{"formula": "AuPd2Sc", "sg": "Pmmn, no. 59", "xc": "r2SCAN", "400–700 nm absorption cross section per volume of a sphere in water in the small-particle limit [μm²/μm³]": 14, "700–1350 nm absorption cross section per volume of a sphere in water in the small-particle limit [μm²/μm³]": 7.0}
{"formula": "GeHf3Sb2Zr3", "sg": "P-62m, no. 189", "xc": "r2SCAN", "400–700 nm absorption cross section per volume of a sphere in water in the small-particle limit [μm²/μm³]": 18, "700–1350 nm absorption cross section per volume of a sphere in water in the small-particle limit [μm²/μm³]": 3.6}